Simulation summary

## Mn3Nb6O11 [P-3m1]
r2SCAN+U results
lesser of the donor's d share of the valence edge and the acceptor's d share of the conduction edge: 2 %

## lead manganese tungstate [Fm-3m]
r2SCAN+U results
lesser of the donor's d share of the valence edge and the acceptor's d share of the conduction edge: 52 %

## wolframite-type manganese molybdate
r2SCAN+U results
lesser of the donor's d share of the valence edge and the acceptor's d share of the conduction edge: 49 %

## manganese niobate [P-31m]
r2SCAN+U results
lesser of the donor's d share of the valence edge and the acceptor's d share of the conduction edge: 49 %

## CoVO3 [P-1]
r2SCAN+U results
lesser of the donor's d share of the valence edge and the acceptor's d share of the conduction edge: 9 %

## CdFeMo2O8 [P2]
r2SCAN+U results
lesser of the donor's d share of the valence edge and the acceptor's d share of the conduction edge: 66 %

## CsMnVO4 [P63]
r2SCAN+U results
lesser of the donor's d share of the valence edge and the acceptor's d share of the conduction edge: 49 %

## MnZrV2O8 [I-4]
r2SCAN+U results
lesser of the donor's d share of the valence edge and the acceptor's d share of the conduction edge: 42 %